Within r2SCAN, the Zr adatom on CrB-structured ZrAl(001) with mixed Al–Zr termination (ideal cut) (remark: not checked against measurements; its lowest form is Zr on Al's site plus Al adatom; may include the magnetism of the slab's underside; uses lower magnetic states in which it wasn't relaxed; this ideal face wouldn't be stable in equilibrium) is found to have a ν0 along [100] from the Vineyard formula of 130 THz and an absolute value of the imaginary vibrational frequency at the transition state, along [100] of 2.9 THz.